First-principles data

We ran r2SCAN+rVV10 on dicarbonyl(methylcyclopentadienyl)(nitrosyl)molybdenum adsorbed on clean W(110) (1.13 nm² cell) (remark: a bond of the adsorbed molecule is much longer than in the gas) and found that its nearest-neighbour distance from the molecule's Mo to surface W is 2.66 Å.